Calculated properties

[r²SCAN] titanium aluminum indium nitride (Ti4AlInN2) (P-6m2, no. 187), 1 + 1 superlattice: volume = 14 Å³ per atom
[r2SCAN+rVV10] lead mercury telluride (PbHgTe2), two-dimensional structure: electron affinity = 4.7 eV
[GGA-PBE] Co4NiPtCu2 (P2/m), 1 + 1 superlattice: density of states N(E) averaged over approximately EF ± 0.4 eV = 1.169 states/eV per atom, near-EF spin polarization = -66.61 %, maximum site-projected spin moment = 1.761 Bohr magnetons
[LDA] intermetallic CoCuAl (P3m1, no. 156): calculated energy band gap = 0.0 eV
[GGA-PBEsol] intermetallic PtCd2Zn (Pmm2, no. 25) (remark: doubtful: it includes the strain energy of another functional's geometry): ΔEf = -0.2 eV per atom
[GGA-PBEsol] LaYBr3Cl3 (P-6, no. 174), 1 + 1 superlattice: harmonic mean of the directional hole effective masses = 0.897 mₑ
[LDA] tungsten sulfide (WS2), two-dimensional structure: ΔEf = -1.0 eV per atom
[LDA] Mn6Hg2CN (P4/mmm): net magnetization = 1.5 μB/atom
[PBE+D3(BJ)] Zn2PBr, two-dimensional structure, two layers, parallel, Br over Br: interlayer binding energy Eb of the two sheets = 0.283 J m⁻²
[HSE06] Bi2SeTe2, two-dimensional structure, two layers, parallel, Te over Bi: calculated energy band gap = 1.0 eV
[GGA-PBE] hafnium zirconium niobium nitride (HfZrNbN3) (P3m1, no. 156): density of states N(E) averaged over approximately EF ± 0.4 eV = 0.363 states/eV per atom
[GGA-PBE] HfMoCN (P-3m1, no. 164), 4 + 4 superlattice: crystallographic density Dx = 10.84 g/cm3, mean distance to the closest neighbouring atom = 2.244 Å, a-axis lattice constant = 3.060 Å, c = 22.72 Å, average distance from N to its 6 nearest neighbors = 2.268 Å, average distance from C to its 6 nearest neighbors = 2.266 Å
[GGA-PBE] PbGePAs (Cm, no. 8): density of states N(E) averaged over approximately EF ± 0.4 eV = 0.355 states/eV per atom
[PET-OMAD-S (machine-learned potential)] Pb4GeCSn2 (P-4m2, no. 115), 2 + 2 superlattice (remark: doubtful: it relaxed to a cell whose proportions differ from the given one's by over 8%): volume = 31 Å³ per atom
[LDA] magnesium zinc oxide (MgZnO2) (P4/mmm, no. 123): ΔEf = -2.4 eV per atom
[PET-OMat-S (machine-learned potential)] Ni2GeSi (Pmc21): shear modulus (VRH average) = 55.97 GPa, VRH-averaged elastic modulus E = 149.1 GPa, maximum zone-centre vibrational frequency of the computational cell = 362.5 cm⁻¹